Simulation summary

compound & symmetry & system & theory & remark & result & lab value \\
\hline
ordered Sn$_{0.2}$Si$_{0.8}$ & Imm2, no. 44 & - & DFT-PBEsol & - & computed direct band gap 0.334 eV & - \\
1T-SnSe2 & P-3m1 & -0.75% biaxial strain in the (10-10) plane & N12-SX & - & computed direct band gap 1.913 eV; directionally averaged hole effective mass (harmonic mean) 0.415 mₑ & unstrained SnSe2 (CdI2 type, P-3m1): smallest direct gap = 1.97 eV (single crystal, 77 K, allowed direct transitions, optical absorption edge) \\
ordered NaIn$_{0.5}$Ga$_{0.5}$Te$_{2}$ & Amm2, no. 38 & - & sX-LDA & - & computed direct band gap 0.756 eV & - \\
Pb$_{2}$H$_{2}$Cl$_{4}$ & P2$_{1}$/c, no. 14 & - & DD-r²SCANH & - & computed direct band gap 2.607 eV & - \\
Ga3Al2As4Sb & Cm & - & LAK & - & computed direct band gap 1.548 eV & - \\
Fr$_{4}$NaAg$_{3}$S$_{4}$ & C2/m, no. 12 & at 1 GPa & DFT-PBEsol & - & computed direct band gap 1.973 eV & - \\
ZnPb4S3Se2 & I4/mmm & - & DFT-r2SCAN & - & computed direct band gap 1.440 eV & - \\
CuAl$_{2}$PTe$_{2}$ & I$\bar{4}$m2, no. 119 & - & DFT-HSE06 & - & computed direct band gap 1.576 eV & - \\
Zn$_{6}$SnS$_{3}$Se$_{4}$ & Cm, no. 8 & - & DFT-HSE06 & - & computed direct band gap 2.880 eV & - \\
Ca$_{2}$ScBiO$_{6}$ & Fm$\bar{3}$m, no. 225 & on the lattice of Sr2ScBiO6 & MS2 & - & computed direct band gap 2.753 eV & - \\
C6H5N3OS & P21 & at 4 GPa & rVV10 & - & computed direct band gap 2.379 eV & - \\
Pb5H10N2Te2 & C2/c & at 6 GPa & TPSSh & - & computed direct band gap 1.649 eV & - \\
MgCdSe2 & I-42d & on the lattice of MgHgSe2 & DFT-HSE06 & - & computed direct band gap 2.488 eV & - \\
ordered Cd$_{2}$Ge$_{0.5}$Si$_{0.5}$O$_{4}$ & P2/m, no. 10 & - & evGW@r²SCAN & - & computed direct band gap 2.566 eV & - \\
InTlF$_{6}$ & R$\bar{3}$, no. 148 & - & DFT-r2SCAN & - & computed direct band gap 3.438 eV & - \\
C$_{6}$H$_{8}$N$_{10}$O$_{10}$ & P$\bar{1}$, no. 2 & +0.5% biaxial strain in the (001) plane & HSE06+D3 & - & computed direct band gap 3.613 eV; elastic strain energy -0.099 meV atom⁻¹; mean in-plane stress (negative in compression) 0.104 GPa & - \\
CsRhS$_{2}$ & R$\bar{3}$m, no. 166 & - & DFT (LDA) & - & computed direct band gap 1.183 eV & - \\
Li2CdSiTe4 & I-42m & -2.25% uniaxial strain along [001], other dimensions held & TM & - & computed direct band gap 1.537 eV & - \\
C$_{18}$H$_{10}$F$_{3}$NO$_{6}$S$_{4}$ & P$\bar{1}$, no. 2 & at 1 GPa & HSE06+D3(BJ) & doubtful: the cell isn't fully relaxed & computed direct band gap 1.797 eV & - \\
C$_{2}$H$_{10}$N$_{2}$O$_{5}$ & P2$_{1}$2$_{1}$2, no. 18 & - & HSE06+D3 & - & computed direct band gap 5.128 eV & - \\
ordered MgBe$_{2}$Se$_{1.5}$Te$_{1.5}$ & P3m1, no. 156 & - & DFT (LDA) & - & computed direct band gap 1.172 eV & - \\
C$_{6}$N$_{6}$O$_{3}$ & P2$_{1}$, no. 4 & +2.25% biaxial strain in the (001) plane, other dimensions held & HSE06+D3(BJ) & - & computed direct band gap 3.945 eV & - \\
Nb$_{3}$SbO$_{8}$F$_{4}$ & Pmm2, no. 25 & - & DFT-HSE06 & - & computed direct band gap 3.544 eV & - \\
YAgSe$_{2}$ & R$\bar{3}$m, no. 166 & on the lattice of ScAgSe2 & DFT-HSE06 & - & computed direct band gap 2.751 eV & - \\